DFT results

Formula & Space group & Method & Result \\
\hline
Pb1 Rh6 U1 & P4/mmm & r²SCAN & absorptive part of the interband relative permittivity at 0.5 eV 50; absorptive part of the interband relative permittivity at 0.75 eV 58; absorptive part of the interband relative permittivity at 1 eV 57; absorptive part of the interband relative permittivity at 1.25 eV 53; absorptive part of the interband relative permittivity at 1.5 eV 39; absorptive part of the interband relative permittivity at 2 eV 30 \\
Ge1 Pt1 Sm1 & Pnma & r²SCAN & total DOS at the Fermi energy calculated with SOC 0.48 per eV per atom \\
La1 N2 Pa1 Te1 & I4mm & r²SCAN & first-neighbor distance r(Pa–N) 2.21 Å; first-neighbor distance r(La–N) 2.44 Å; first-neighbor distance r(Pa–Te) 3.54 Å \\
CsHgRhCl6 & P312 & r²SCAN+rVV10 shifted to the HSE06 gap & long-wavelength refractive index 1.84; optical dielectric constant 3.38; refractive index n (λ = 589 nm) 1.89; birefringence in the long-wavelength limit 0.058; birefringence value (Δn) at λ = 589 nm 0.072; Abbe no. 21 \\
BiSnS2Cl & C2/m & r²SCAN+SOC & valence-band spin splitting 0.00 meV; linear-in-k valence-band spin-splitting parameter 0.00 eV Å; CB spin splitting 0.00 meV; spin-splitting coefficient αCB 0.00 eV Å \\
In2 Sn1 Te1 & I-42d & r²SCAN+rVV10 & In 5s orbital occupancy per atom 1.2; occupied In 5s band center relative to the valence band maximum -5.53 eV; In 5p orbital occupancy per atom 1.8; Sn 5s orbital occupancy per atom 1.3; occupied Sn 5s band center relative to the valence band maximum -7.28 eV; Sn 5p orbital occupancy per atom 2.8 \\
Au1 Ba2 Pd1 & P4/mmm & r²SCAN & mean Bader charge on barium atoms 1.20 e; mean Bader charge on palladium atoms -1.23 e; mean Bader charge on gold atoms -1.16 e \\
Ba3WO6 & P21/c & r²SCAN & ∂Eg/∂p 15.6 meV/GPa; theoretical band gap volume deformation potential -1.62 eV; theoretical slope of the minimum direct gap vs. ln(V/V0) -1.84 eV; bulk modulus (K) 104 GPa \\
Ca2 Mn1 N2 & C2/m & r²SCAN & elastic stiffness constant C46 -7.0 GPa \\
Cu1 Hf10 Sb5 & I422 & r²SCAN & DOS at the Fermi level 0.48 per eV per atom \\
Ag1 Co2 Te4 & Fd-3m & r²SCAN & Ag 4d orbital occupancy per atom 9.8; silver 4d band centre (filled states only, Fermi level at zero) -4.84 eV; Co 3d orbital occupancy per atom 8.0; cobalt 3d band centre (filled states only, Fermi level at zero) -1.62 eV; Te 5s orbital occupancy per atom 1.8; tellurium 5s band centre (filled states only, Fermi level at zero) -11.67 eV \\
BaPd8As4 & I4/m & r²SCAN & mean imaginary dielectric constant ε₂ due to interband transitions at wavelengths of 800 to 2500 nm 40 \\
Ba3Zn2Ge2 & C2/m & r²SCAN & Vzz at the Zn nucleus 9.99 ×10²¹ V/m²; EFG asymmetry parameter η at the Zn site 0.42; absolute value of the nuclear quadrupole coupling constant of zinc 29.5 MHz; Zn NQR frequency ν_NQR (highest line) 8.57 MHz; Vzz at the Ge nucleus 10.5 ×10²¹ V/m²; EFG asymmetry parameter η at the Ge site 0.56 \\
Bi1 La7 N2 Sb2 & I4/mmm & r²SCAN+rVV10 & partial DOS of N 2p states at EF per eV and N atom 0.086 \\
Zr4AlGe7 & I-4m2 & r²SCAN & DOS at the Fermi level 0.19 per eV per atom \\
Co2 Pd1 Ta2 & P4/mbm & r²SCAN & mean imaginary dielectric constant ε₂ due to interband transitions at wavelengths of 800 to 2500 nm 40 \\